{"formula": "sapphire (Al2O3)", "case": "Zn–Cu defect pair (Zn_{Al}–Cu_{i}), charge +1, spin 1/2, about C1 symmetry, nucleus: Cu with 6 O at 1.95 to 2.09 Å, 1 Zn at 2.18 Å and 1 Al at 2.28 Å, part of the defect and with the most spin", "xc": "r²SCAN on HSE06 geometries", "remark": "transition-metal guests' couplings missed their lab check; much of the isotropic part may be the PAW potential's error; the orbital term is left out, and may be large", "A_iso(⁶³Cu) [MHz]": -253}